DFT results

| Crystal | Symmetry | Case | Theory | Result |
|---|---|---|---|---|
| NaInSb$_{3}$As | Pnma, No. 62 | temperature: 300, bands: hse06, carriers: electrons, doping: 19 | AMSET without the carriers' screening of phonons (r2SCAN's bands fitted to HSE06's, with spin-orbit coupling) | μ$_{e}$ (AMSET, 300 K) 77 cm²/(V s); AMSET electron mobility along the second-best axis at 300 K 79 cm²/(V s); POP share of the total electron scattering rate at 300 K (pure crystal) 94 %; inverse electron lifetime due to polar phonons in the impurity-free crystal at 300 K 49.2 per ps; electron mobility at n = 10¹⁹ cm⁻³ and 300 K (AMSET) 60 cm²/(V s); electrical conductivity σ calculated with AMSET for 10¹⁹ cm⁻³ electron doping at 300 K 97 S/cm |
| CdAu2SnS4 | P2/c | - | HSE06 | calculated E$_{g}$ (direct) 1.66 eV |
| Y$_{3}$O$_{2}$NS | P6$_{3}$mc, No. 186 | - | r2SCAN | ΔH$_{f}$ -2.97 eV/atom |
| YCdSbTe | P3m1 | - | HSE06 | calculated E$_{g}$ (direct) 1.81 eV; mass per unit volume 5.75 g/cm^3; energy relative to competing phases 44 meV/atom |